Computed values

Compound & Space group & Case & Theory & Remark & Result \\
\hline
GaAs(110), with one OH on each top Ga and one H on each top As & - & loss peak (mostly the O-H stretch of OH bonded to Ga) in the infrared difference spectrum (after less before, reacting groups only, field normal to the surface, 20 cm-1 line width) of the step O-H* + SiMe3(NMe2) → O-SiMe3* + HNMe2, 1.4 nm² cell & r2SCAN+rVV10 & not checked against measurements; the product may have lower forms & IR band strength lost per cell, taken as that of one line with the same peak amplitude 1.3 km/mol \\
amorphous Si2N2O with 1.7 NH2, 3.4 OH and 3.4 NH per nm² & - & reaction NH2* + N2H4 → NHNH2* + NH3 (surface group's replacement), 1.18 nm² cell & transition-state theory on rev-vdW-DF2//r2SCAN+rVV10 & not checked against measurements; its edge-sharing tetrahedra may be unusually reactive; one patch of a glass that a learned potential made & log10 of the pseudo-first-order rate constant (s⁻¹) for reaction of a free site with the gas at 1 Torr and 100 °C -5.7; log10 of the pseudo-first-order rate constant (s⁻¹) for reaction of a free site with the gas at 1 Torr and 200 °C -4.4; log10 of the pseudo-first-order rate constant (s⁻¹) for reaction of a free site with the gas at 1 Torr and 300 °C -3.6; log10 of the pseudo-first-order rate constant (s⁻¹) for reaction of a free site with the gas at 1 Torr and 400 °C -3.0; base-10 log of the elementary-step rate constant, in s⁻¹, from the adsorbed initial state at 100 °C -4.9; base-10 log of the elementary-step rate constant, in s⁻¹, from the adsorbed initial state at 200 °C -1.3 \\
reaction Rh(CH2CHCHCH2)(Cp)* → Rh(CH2CHCHCH)(Cp)* + H* on Rh(111) precovered with 10.2 O per nm² & - & 1.57 nm² cell & rev-vdW-DF2 & this method missed its lab check on clean surfaces' barriers; any barrier to entering the layer is left out & energy of the activated complex relative to the reactant in the gas phase -0.13 eV \\
WN & Pm-3m, No. 221 & Y interstitial defect & r²SCAN & not checked against measurements & E_sol(Y) vs. bulk Y 0.70 eV \\